ferroelectric Pca2_1 ZrO2(001) film sandwiched between W(110) electrodes under short-circuit conditions, 8 cation planes thick, bcc W strained to fit the film, abrupt single-domain model, polarization counted from cubic fluorite, with 1/2 O removed and 1/2 N added for each outermost cation at its top interface, polarized toward the top interface, planes counted from the interface that the polarization points away from by r2SCAN+rVV10 (remark: not checked against measurements) => mean cation Bader charge in cation plane 7 2.67 e, mean cation Bader charge in cation plane 8 2.26 e